InGa5BAs7 (R3m) was studied in PET-OMAD-S+D3(BJ) (machine-learned potential), where its E_f equals -0.1 eV/atom.